{"compound": "SrCa2Te3", "space_group": "P-3m1, trigonal", "method": "r²SCAN+rVV10", "formation enthalpy [eV per atom]": -1.96}